Compound & Space group & Case & Functional & Remark & E$_f$ [eV] \\
\hline
PdAu$_3$ & Pmm2, No. 25 & neutral interstitial oxygen (O$_{\mathrm{i}}$), supercell size: 32 atoms, chemical potential limit: Au-rich & PBEsol & - & 1.6 \\
Mg6In2N & P4/mmm & neutral Ne interstitial, 36-atom cell, from the pure elements & HSE06 & doubtful: it includes the strain energy of another functional's geometry & 2.8 \\